Computed values

wurtzite GaN, substitutional Ca impurity at the Ga site adjacent to a substitutional Mn impurity at the Ga site, charge +1, spin 1, about Cs symmetry, nucleus: Ga with 4 N at 1.88 to 2.08 Å, 3.31 Å from the atom with the most spin, mean of 2 alike by PBEsol on HSE06 geometries (remark: the isotropic part lacks core polarization) -> gallium-69 contact hyperfine constant 24.0 MHz, b(⁶⁹Ga) (axial hf term, A∥ = a + 2b) 1.73 MHz
β-Ga2O3 in C2/m, In on Ga's site next to S on O's site, charge +1, spin 1/2, on the O site with 3 Ga at a mean 1.91 Å and the Ga site with 6 O at a mean 2.00 Å, about C1 symmetry, nucleus: Ga with 6 O at 1.92 to 2.06 Å, 3.17 Å from the atom with the most spin by DFT-HSE06 (remark: this charge is never the stable one; the isotropic part lacks core polarization) -> gallium-69 contact hyperfine constant -27.3 MHz, b(⁶⁹Ga) (axial hf term, A∥ = a + 2b) -0.48 MHz